Calculated properties

Crystal, System, Functional, Remark, "ε(+1/0) − E_VBM, Ge [eV]"
"threefold-coordinated Ge atom with one dangling bond and three O neighbours, near the interface between GeO₂ and Ge(001)", 3.6 Å from interface 2 on the amorphous GeO₂ side, r²SCAN, one site in one model; one charge is only metastable; not converged with the cell's size; the same calculation in HSE06 missed its lab check, -0.16